Calculated properties

Task: estimate the r2SCAN+U+rVV10 result for CoTl2Br4 (No. 11).
Answer: ΔHf -0.83 eV per atom

Q: What does r2SCAN+rVV10 give for Pb4KS5 (No. 12)?
A: The ΔHf is -0.74 eV per atom.

Q: What does DFT (r2SCAN) give for Bi2Ni4ZrHf2Sb2 (No. 121)?
A: The ΔHf is -0.55 eV per atom.

Q: What does DFT (r2SCAN) give for Sc4GeC2As (No. 187)?
A: The ΔHf is -0.86 eV per atom.

Q: What does DFT (r2SCAN) give for Ga3Ag2La2 (No. 12)?
A: The ΔHf is -0.48 eV per atom.

Q: What does DFT (r2SCAN) give for Rh3Y2Ca2 (No. 166)?
A: The ΔHf is -0.60 eV per atom.

Task: estimate the r2SCAN+U result for WCs3Cl2F6 (No. 12).
Answer: ΔHf -2.67 eV per atom

Q: What does DFT (r2SCAN) give for Pd4WTi5 (No. 123)?
A: The ΔHf is -0.42 eV per atom.

Q: What does DFT (r2SCAN) give for Cs3ErAs2O8 (No. 164)?
A: The ΔHf is -2.22 eV per atom.

Q: What does DFT (r2SCAN) give for SrCaCu(PO4)2 (P-1)?
A: The ΔHf is -2.65 eV per atom.

Task: estimate the r2SCAN+rVV10 result for FrTlH (R-3m).
Answer: ΔHf -0.16 eV per atom

Task: estimate the DFT (r2SCAN) result for ZrAuSb2 (Amm2).
Answer: ΔHf -0.45 eV per atom

Q: What does DFT (r2SCAN) give for ScY4S4 (No. 87)?
A: The ΔHf is -1.96 eV per atom.

Q: What does DFT (r2SCAN) give for PdAgTlF6 (No. 102)?
A: The ΔHf is -1.57 eV per atom.

Task: estimate the DFT (r2SCAN) result for La2RhIr3Ge4 (P-4m2).
Answer: ΔHf -0.90 eV per atom

Q: What does DFT (r2SCAN) give for Mg6Cu7 (R-3m)?
A: The ΔHf is -0.10 eV per atom.

Q: What does DFT (r2SCAN) give for Lu2O2Se (No. 194)?
A: The ΔHf is -3.35 eV per atom.

Task: estimate the DFT (r2SCAN) result for Nb4Zr9O3 (No. 194).
Answer: ΔHf -1.14 eV per atom

Task: estimate the DFT (r2SCAN) result for Y2Mo4Si3C3 (C2/c).
Answer: ΔHf -0.42 eV per atom

Q: What does DFT (r2SCAN) give for Na2CuH3 (Cmce)?
A: The ΔHf is -0.23 eV per atom.

Task: estimate the r2SCAN+rVV10 result for FrCl8 (No. 12).
Answer: ΔHf -0.63 eV per atom

Q: What does r2SCAN+rVV10 give for C8H20AlNO (No. 2)?
A: The ΔHf is -0.23 eV per atom.

Q: What does DFT (r2SCAN) give for Ir3NiGe4 (No. 6)?
A: The ΔHf is -0.34 eV per atom.

Q: What does DFT (r2SCAN) give for Cr2Rh3Ir3 (P-6m2)?
A: The ΔHf is -0.17 eV per atom.

Q: What does r2SCAN+rVV10 give for MnCaSrTe3 (No. 63)?
A: The ΔHf is -1.47 eV per atom.

Q: What does r2SCAN+rVV10 give for MgMnSe2 (Pna21)?
A: The ΔHf is -1.17 eV per atom.

Task: estimate the DFT (r2SCAN) result for IrV2Si (No. 71).
Answer: ΔHf -0.61 eV per atom

Task: estimate the r2SCAN+rVV10 result for MgInSn2Se5 (Cmc21).
Answer: ΔHf -0.65 eV per atom

Q: What does r2SCAN+rVV10 give for CuLiRb2Cl4 (No. 70)?
A: The ΔHf is -1.82 eV per atom.

Task: estimate the DFT (r2SCAN) result for α-LiUO6As.
Answer: ΔHf -2.41 eV per atom

Q: What does DFT (r2SCAN) give for ScLaS2 (No. 166)?
A: The ΔHf is -2.24 eV per atom.

Task: estimate the r2SCAN+U result for NpCaNaBr6 (No. 163).
Answer: ΔHf -2.02 eV per atom